r2SCAN on r2SCAN+rVV10 geometries predicts that a surface O atom (bonded to H and Si, and to Mg of the adsorbate; level with the adsorbate-free surface's top heavy atom) beside the adsorbed product of the step O-Mg(EtCp)* + O3 → O-Mg(EtCpO3)* (earlier: Mg(EtCp)2 binds at O-H and loses EtCp as EtCpH) on α-cristobalite SiO2(101) slab with single (Q3) silanols at a coverage of 4.9 nm⁻² (surface coverage 0.61 nm⁻²) (remark: the product may have lower forms) has a Bader charge of O (ground state) of -1.46 e and a Bader charge of O (with the core hole, counting its charge) of -1.02 e. r2SCAN on r2SCAN+rVV10 geometries gives a surface O atom (bonded to H and Hf; accepting an H bond from N; level with the adsorbate-free surface's top heavy atom) beside reacted Zr(NMe2)4 (turned into C8H26N4Zr (with H2 from the slab, on O)) on (-111) face of monoclinic-phase HfO2 hydroxylated to 2.3 terminal and 2.3 bridging OH nm⁻² with 2.3 coadsorbed H2O nm⁻² (surface coverage 0.76 nm⁻²) (remark: other products may be lower) a Bader charge of O (ground state) of -1.31 e and a Bader charge of O (with the core hole, counting its charge) of -0.98 e.